First-principles data

Formula & Symmetry & Case & Method & Remark & Result \\
\hline
O interstitial in amorphous In-Ga-Zn-O (In:Ga:Zn = 3:1:2) & - & site relaxing to an O–O peroxide dimer in the 0 charge state, with neighbors Zn at 2.16 Å and In at 2.21 and 2.40 Å on one end, In at 2.12 and 2.25 Å on the other & HISS & a learned potential made the glass; not checked against measurements, and a related check on crystals missed; a single hole may be bound too weakly; one site in one model; includes a lasting rearrangement of the glass & (0/-1) thermodynamic transition level below the conduction band edge 0.93 eV; (-1/-2) thermodynamic transition level below the conduction band edge 1.77 eV; (0/-1) thermodynamic transition level above the valence band edge 2.25 eV; (-1/-2) thermodynamic transition level above the valence band edge 1.40 eV \\
wurtzite GaN co-doped with Li (12.5% of cation sites) and P (12.5% of cation sites) & - & zero external stress, random alloy modelled by one Ga36Li6P6N48 SQS, no domain walls & DFT (PBEsol) & not checked against measurements & elastic constant C11 270 GPa; elastic constant C12 100 GPa; elastic constant C13 77 GPa; elastic constant C33 285 GPa; elastic constant C44 76 GPa \\
a-SiO2 & - & one H2O molecule, at the saddle point of the hop through one cell's limiting aperture, centered 1.96 Å from the closest atom of the undeformed glass, nearest contact O–Si 2.01 Å & r2SCAN+rVV10 & a learned potential made the glass; what the saddle joins is unconfirmed; the barrier is only a lower bound for its path & harmonic vibrational frequency of the guest's highest mode with the glass atoms frozen 3830 cm⁻¹; harmonic vibrational frequency of the guest's 2nd highest mode with the glass atoms frozen 3720 cm⁻¹; harmonic wavenumber ν̃ of the 3rd highest guest mode in a rigid glass matrix 1580 cm⁻¹; harmonic wavenumber ν̃ of the 4th highest guest mode in a rigid glass matrix 770 cm⁻¹; harmonic wavenumber ν̃ of the 5th highest guest mode in a rigid glass matrix 550 cm⁻¹; harmonic wavenumber ν̃ of the 6th highest guest mode in a rigid glass matrix 360 cm⁻¹ \\
free-standing (010) slab of polar orthorhombic (Pca21) Hf0.5Zr0.5O2 with 6 cation layers & - & -1.5% in-plane biaxial strain, no adsorbates, polar axis along [001], Hf and Zr on alternating planes & r2SCAN on r2SCAN+rVV10 geometries & not checked against measurements & specific surface energy (mean of both faces, relative to the equally strained crystal) 2.0 J m⁻²; relative energy (unstrained monoclinic P21/c bulk taken as zero) 625.4 meV per cation; total energy of the uncleaved crystal at matching strain relative to that of undeformed monoclinic bulk (space group P21/c) 81.5 meV per cation; vacuum-level difference ΔE_vac between the two sides (absolute value) 0.00 eV \\
Sr5Ti4O13 (Ruddlesden-Popper) & - & (001) film at -3% biaxial strain, space group Ccce, the ideal Ruddlesden-Popper cell's axes a ≤ b & DFT (LDA) & the same calculation in PBEsol on the r2SCAN+rVV10 structure missed its lab check & optical dielectric constant ε_opt (E ∥ a) 5.96; high-frequency dielectric constant along b 5.96; cc component of the high-frequency dielectric tensor ε∞ 5.60 \\
elementary step Me-amd_ads + NH3_ads → HMe-amd_ads + NH2_ads on the (111) facet of Ir & - & HMe-amd: N,N'-dimethylacetamidine, Me-amd: N,N'-dimethylacetamidinate & RPBE//rev-vdW-DF2 & not checked against measurements & reaction energy E_rxn, non-interacting separate adsorbates 0.88 eV \\
a-InGaZnO4 (cooling rate 3 K/ps) & - & In atom (with a share of the trapped electrons; neighbours O at 2.09, 2.22, 2.32 and 2.33 Å; nearest metal Zn at 2.49 Å; 3.37 Å from the defect) at interstitial H (charge -1; as a hydroxyl; nearest metals Ga at 2.3 Å, Zn at 2.5 Å, Zn at 2.6 Å, In at 3.0 Å and Zn at 3.1 Å) & HSE06 ΔSCF on r2SCAN geometries & not checked against measurements; a learned potential made the glass; it may ionize in a larger cell; metals trap two of the electrons, and in HSE06 such forms are almost never as stable as charge +1; without the cell's charged background, about 0.2 eV higher per unit of positive charge & In 3d BE shift vs. mean In BE of the defect-free film -0.64 eV \\
clean monoclinic HfO2(-111) surface & - & surface Hf atom (bonded to 6 O, and to N of the adsorbate; 1.3 Å below the adsorbate-free surface's top heavy atom; one of 2 alike) beside the adsorbed product of the step SiMe3(NMe2) → SiMe3* + NMe2*, coverage = 0.76/nm2 & r2SCAN ΔSCF on r2SCAN+rVV10 geometries & its lab check passed, but had no case like this; the product may have lower forms; less sure for a transition metal in a compound & Hf 4f7/2 CLS relative to the substrate component -0.09 eV; Hf 4f7/2 XPS shift due to initial-state effects, measured from the substrate's own peak -0.07 eV; Hf 4f7/2 XPS shift due to final-state effects, measured from the substrate's own peak -0.02 eV \\
W(211) & - & - & DFT (PBEsol) & - & d-band centroid of outermost-layer W measured from the Fermi level -0.02 eV \\
pristine TiN(100) & - & ordered monolayer of the amine C6H7N (R-NH2 → RNH2*, R = phenyl), molecular coverage 4.48 nm⁻², 2 per periodic cell & r2SCAN+rVV10 on rev-vdW-DF2 geometries & this kind of calculation missed its lab check; such changes were mostly too negative & work function change upon coating -0.91 eV \\
wurtzite GaN & - & Cr_Ga, charge +1, spin 1, about C3v symmetry, nucleus: Ga with 4 N at 1.94 to 1.96 Å, 6.07 Å from the atom with the most spin, mean of 6 alike & hybrid DFT (HSE06) & the isotropic part lacks core polarization & A_iso(⁶⁹Ga) 0.75 MHz; anisotropic part (A∥ − a_iso)/2 of the ⁶⁹Ga hyperfine interaction 0.08 MHz \\
P at a Σ = 19 (116)[1-10] symmetric tilt GB in body-centred cubic Mo & - & solute coverage of one atom per 0.61 nm² & DFT (r2SCAN) & only its sign was checked against measurements & Rice-Wang change in work of separation per solute atom, solute left in its as-cleaved position (negative if embrittling) -0.58 eV; areal change in separation energy caused by the solute, with no solute rearrangement to other sites on the fracture surface -0.15 J m⁻² \\
β-Si3N4 & P63/m & O_i–O_i complex, charge 0, on the N site with 3 Si at 1.73 to 1.74 Å, atom: N with 1 N at 1.25 Å and 1 Si at 1.72 Å, part of the defect & DFT (r2SCAN) & - & net Bader charge on N in the ground state -0.68 e \\
decomposition AlBrI2* → AlI2* + Br* over Al-terminated γ-TiAl(110) & - & - & optB88-vdW//rev-vdW-DF2 & this method puts whole depositions too far uphill & reaction energy E_rxn, non-interacting separate adsorbates 0.02 eV \\
gas-phase reaction HfH2 → HfH + H & - & - & a collision-limit estimate on ωB97M(2)//PBE0-D3(BJ) & not checked against measurements; spin-orbit coupling is treated only roughly & log10 k∞ (s⁻¹), upper bound, 200 °C -16.6; log10 k∞ (s⁻¹), upper bound, 300 °C -11.0; log10 k∞ (s⁻¹), upper bound, 400 °C -7.0 \\
ferroelectric t-KNbO3(001) (P4mm) between (001)-oriented aluminum plates with no voltage across them & - & 16 cation planes thick, ending in NbO2 below and KO above, fcc Al strained to fit the film, abrupt single-domain model, polarized toward the top interface, planes counted from the interface that the polarization points away from & r2SCAN+rVV10 & not checked against measurements; an electrode reconstructed & DOS at the Fermi level in cation layer 1 0.35 per eV per cation; DOS at the Fermi level in cation layer 2 0.0066 per eV per cation; DOS at the Fermi level in cation layer 3 0.48 per eV per cation; DOS at the Fermi level in cation layer 4 0.0053 per eV per cation; DOS at the Fermi level in cation layer 5 0.30 per eV per cation; DOS at the Fermi level in cation layer 6 0.0041 per eV per cation \\
silicon-rich amorphous SiN:H network in which H makes up 13% of the atoms (Si52N56H16 cell) & - & reaction Si-Si + H2O → Si-OH + H-Si of one molecule with one Si-Si bond, at one 2.6 Å bond picked for a low transition state, with the attacked Si bonded to 2 N and 2 Si, and the leaving Si to 1 N and 3 Si at angles of 109°, 112° and 126° to the bond, in the product & r2SCAN+rVV10 & the glass is a bond-switching model & Bader atomic charge Q of the attacked silicon centre 2.42 e; Bader charge q(Si) of the leaving atom 1.58 e; Bader charge of the oxygen from the molecule -1.44 e; Bader charge of the transferred hydrogen -0.67 e \\
clean Si-Co-Si trilayer-terminated CoSi2(111) & - & surface Si atom (bonded to 2 Co and Si, and to 2 O of the adsorbate; 1.3 Å below the adsorbate-free surface's top heavy atom) beside reacted O3 (split into 2 × O (on Si) and O (on Co and Si)), coverage = 0.91/nm2 & r2SCAN+rVV10 & other products may be lower & d_min(Si–Co) 2.20 angstrom; Si-Co bond length (max) 2.37 angstrom; silicon–silicon bond length 2.60 angstrom; length of the shortest silicon–oxygen bond to the adsorbate 1.76 angstrom; Si-O bond length to adsorbate (max) 1.77 angstrom \\
Cu & Fm-3m & cleavage on the (110) plane, cut between atomic planes 1.26 Å apart & DFT (r2SCAN) & - & decohesion energy without relaxation at a separation of 1.05 Å beyond the equilibrium interplanar spacing 1.942 J m⁻²; decohesion energy without relaxation at a separation of 1.4 Å beyond the equilibrium interplanar spacing 2.512 J m⁻²; decohesion energy without relaxation at a separation of 1.9 Å beyond the equilibrium interplanar spacing 3.068 J m⁻²; decohesion energy without relaxation at a separation of 2.6 Å beyond the equilibrium interplanar spacing 3.482 J m⁻²; decohesion energy without relaxation at a separation of 3.6 Å beyond the equilibrium interplanar spacing 3.698 J m⁻²; unrelaxed cleavage energy at full separation 3.770 J m⁻² \\
ferroelectric t-BaTiO3(001) (P4mm) between (001)-oriented iridium plates with no voltage across them & - & 16 cation planes thick, ending in TiO2 below and BaO above, fcc Ir strained to fit the film, abrupt single-domain model, at the bottom electrode & r2SCAN+rVV10 & this method missed its lab check; carriers spilled into the film in r2SCAN+rVV10, so barriers and fields reflect a pinned band edge, not the interface; includes any change in the interface's bonding & ΔφBn on switching P from pointing toward the electrode to pointing away from it 0.67 eV; ferroelectric modulation of the electron barrier height after scaling to a thick film (polarisation away from minus towards the electrode) 0.66 eV; effective screening length 0.085 angstrom \\
CO at the θ-TaN(0001) surface, fully NH-terminated on the next N sites & - & non-dissociative adsorption, θ = 1.12 nm⁻² & RPBE & not checked against measurements; an idealized termination; a bond of the surface opens & ΔE_ads (negative means binding) -0.19 eV \\
single Ni atom on freestanding pristine monolayer 1H-MoS2 & - & adsorption minimum, periodically repeated 81-atom sheet & r2SCAN+rVV10 & - & highest occupied level relative to vacuum on the atom side -5.76 eV; lowest unoccupied level relative to vacuum on the atom side -4.23 eV \\
dissociative electron ionisation of an isolated H2Se molecule into SeH⁺, atomic hydrogen and 2 outgoing electrons & - & - & r2SCAN-D4//ωB97X-D3(BJ) & not checked against measurements & reaction threshold energy from thermochemistry at 0 K 13.09 eV \\
4H-SiC & P63mc & migration of the N interstitial, path: the lowest for long-range travel within one plane, charge 0 & DFT (PBEsol) & a rival form or path lies close; the supercell may bias an open shell's anisotropy; not checked against measurements & slope of migration energy vs. tensile biaxial strain in the (001) plane -33 meV/%; lowest (signed) strain coefficient of the migration energy among orientations, under uniaxial tension along [100] -72 meV/%; max. dE_m/dε over orientations (uniaxial stress ∥ [100], tensile ε > 0) 99 meV/% \\
surface decomposition of SiHCl2* to SiCl2* + H* on the Si termination of Mo5Si3(110) & - & - & optB88-vdW//rev-vdW-DF2 & not checked against measurements & reaction energy E_rxn, non-interacting separate adsorbates -0.11 eV \\
the gas-phase dissociative ionization e⁻ + Ti(NHMe)4 → Ti(NHMe)3 + NHMe⁺ (rearranged) + 2 e⁻ & - & - & r2SCAN-D4//ωB97X-D3(BJ) & not checked against measurements & reaction threshold energy from thermochemistry at 0 K 9.63 eV \\
diamond (C) & - & Cl_C, charge -1, spin 1, about C2v symmetry, nucleus: Cl with 4 C at 1.73 to 2.08 Å, part of the defect, 2.08 Å from the atom with the most spin & r2SCAN on HSE06 geometries & the isotropic part lacks core polarization; in a test radical the isotropic part was over 25% off the all-electron value & a_iso(³⁵Cl) 250 MHz; ³⁵Cl dipolar hyperfine constant T (A∥ = a_iso + 2T) -16.1 MHz \\
amorphous InGaZnO_x (In/Ga/Zn molar ratio 4/2/3) & - & Zn atom (bonded to 4 O; 3.65 Å from the defect) at an O vacancy (charge +2; the missing O was bonded to 2 In, 1 Ga and 1 Zn; nearest metals In at 2.0 Å, Zn at 2.3 Å, Ga at 2.3 Å, In at 2.7 Å and In at 3.4 Å) & DFT (r2SCAN) & such values missed their lab check; a learned potential made the glass; the structure isn't a minimum in HSE06 & ⁶⁷Zn quadrupolar coupling constant C_Q 30.2 MHz; EFG tensor asymmetry 0.38 \\
Ta_Nb at the 180° (11-20) DW in R3c-LiNbO3 & - & Y-type domain wall, defect charge 0, position (0, 0, 0) referred to the paraelectric parent's rhombohedral cell, one defect per 82 Å² in the wall plane & PBEsol on r2SCAN+rVV10 geometries & not checked against measurements & defect–domain-wall binding energy (positive = attractive) 0.033 eV; defect energy offset between the two domains, magnitude 0.001 eV \\
tetragonal PbTiO3 & P4mm & Zr on Ti's site, with the pure elements as reservoirs & r2SCAN with HSE06 band edges & not checked against measurements & defect formation energy with EF halfway between the VBM and CBM -0.61 eV; favoured charge state with the Fermi energy at the middle of the band gap 0.00 e \\
SiO2 (amorphous, Si:OH = 6:1, model formula Si36O75H6) & - & one H2 molecule, at rest in the deepest energy well of a single cell, centered 3.14 Å from the closest atom of the undisturbed matrix, with a closest contact of 2.93 Å between H and O & r2SCAN+rVV10 & the glass is a bond-switching model & net molecular charge (Bader) 0.01 e; bond length of the molecule 0.747 angstrom; displacement of the most displaced atom of the amorphous host 0.03 angstrom; deformation energy of the glass 0.00 eV \\
hydroxylated (111) surface of bixbyite-type In2O3, bearing 3.4 bridging OH groups per square nanometre & - & reaction O-H* + ZnCl2 → O-ZnCl* + HCl (first ligand exchange), surface cell area 1.78 nm² & r2SCAN+rVV10 & - & d(Zn-O) of the new bond, product 1.89 angstrom \\